Computed values

optB88-vdW//rev-vdW-DF2 gives the reaction AlH3F* → AlH3* + F* on Al-terminated Al3Ta(110) (remark: the same calculation in rev-vdW-DF2 missed its lab check; only an estimate, as no saddle converged) an activation barrier from the adsorbed reactant of 0.18 eV.
rev-vdW-DF2 gives CH2CH(ads) → CH2C(ads) + H(ads) on NiSi(111) with mixed Ni/Si termination (remark: this method missed its lab check) an activation barrier from the adsorbed reactant of 2.00 eV.
RPBE//rev-vdW-DF2 gives the reaction Al(C2H5)* → Al* + C2H5* on Al/Ir-terminated IrAl(110) (remark: a much lower path may exist) an activation barrier from the adsorbed reactant of 1.94 eV.
rev-vdW-DF2 gives the reaction Al(acac)Cl2* → AlCl2* + acac* on Al/Rh-terminated RhAl(110) (acac: acetylacetonate) (remark: this method missed its lab check; DFT didn't follow the whole path) an activation barrier from the adsorbed reactant of 1.37 eV and an energy of the transition state relative to the gas-phase reactant of -0.28 eV.
rev-vdW-DF2 predicts that the reaction CH2N* → CH2* + N* on Ru(0001) (remark: this method missed its lab check) has an activation barrier from the adsorbed reactant of 1.43 eV.
rev-vdW-DF2 gives the reaction CH2CHC(a) → CHCHC(a) + H(a) on δ-Ni2Si(100), Ni termination, b < a < c axis convention (remark: this method missed its lab check) an activation barrier from the adsorbed reactant of 0.91 eV.
r²SCAN+rVV10//rev-vdW-DF2 gives MoNCl4* decomposition to MoNCl3* + Cl* over Mo/N-terminated β-Mo2N(001) (remark: the same calculation in rev-vdW-DF2 missed its lab check) an activation barrier from the adsorbed reactant of 0.73 eV.
optB88-vdW//rev-vdW-DF2 predicts that loss of one I atom from adsorbed SiClI3 to the surface, forming SiClI2* and I*, on Si-terminated NbSi2(10-12) (remark: the same calculation in rev-vdW-DF2 missed its lab check; the surface itself rearranges) has an activation barrier from the adsorbed reactant of 0.06 eV and an energy of the transition state relative to the gas-phase reactant of -0.84 eV.